DFT results

Hf3Nb3TiC7 (space group Cm), neutral C interstitial, 42-atom cell, from the pure elements / DFT (PBEsol) / defect formation energy: 2.83 eV
Nb1 Sc1 Si1 (space group I4/mmm), neutral Sc antisite on the Nb site, 30-site supercell, all Δμ = 0 relative to the elemental phases / BEEF-vdW (remark: doubtful: it includes the strain energy of another functional's geometry) / defect formation energy: 0.15 eV
AgCu2BiF8 (space group I-4), neutral Cu vacancy (site 1 of 2), 24-atom cell, from the pure elements / r2SCAN meta-GGA (remark: doubtful) / defect formation energy: 3.10 eV
Hf3 Se5 Sn2 Te5 (space group P1), neutral Se interstitial, 30-site supercell, all Δμ = 0 relative to the elemental phases / rVV10 / defect formation energy: 0.03 eV
Co1 Cr1 V2 (space group P4/mmm), neutral Co antisite on the Cr site, 32-site supercell, all Δμ = 0 relative to the elemental phases / r2SCAN meta-GGA (remark: doubtful) / defect formation energy: -0.34 eV
BaCa2LaNi (space group P4/mmm), neutral Ba vacancy, 30-atom cell, from the pure elements / r2SCAN meta-GGA / defect formation energy: 0.97 eV
Mg9LaY2 (space group C2/m), neutral Mg-on-Y antisite, 36-atom cell, from the pure elements / OFR2 (remark: doubtful: it includes the strain energy of another functional's geometry) / defect formation energy: 0.50 eV
ordered In₀.₅Al₀.₅P₀.₅As₀.₅ (space group P1), neutral missing Al atom (next to 3 As and 1 P), 32-site supercell, all Δμ = 0 relative to the elemental phases / r2SCAN meta-GGA / defect formation energy: 4.63 eV
ordered Cd₀.₆₂₅Zn₀.₃₇₅Se₀.₂₅Te₀.₇₅ (space group R3m), neutral missing Te atom (site 1 of 6), 48-site supercell, all Δμ = 0 relative to the elemental phases / r2SCAN meta-GGA / defect formation energy: 2.45 eV
HfMo2CrN4 (space group Pm), neutral Hf vacancy (site 2 of 2), 32-atom cell, from the pure elements / r2SCAN meta-GGA / defect formation energy: 1.89 eV
Pd2 Si1 Y1 (space group P6₃/mmc), neutral Pd interstitial, 32-site supercell, all Δμ = 0 relative to the elemental phases / PET-MAD-S 1.6 (machine-learned potential) / defect formation energy: -0.52 eV
MoPt5 (space group P-62m), neutral Pt vacancy (next to 2 Mo and 10 Pt), 36-atom cell, Pt-rich / r²SCAN+SOC (remark: doubtful: it includes the strain energy of another functional's geometry) / defect formation energy: 0.90 eV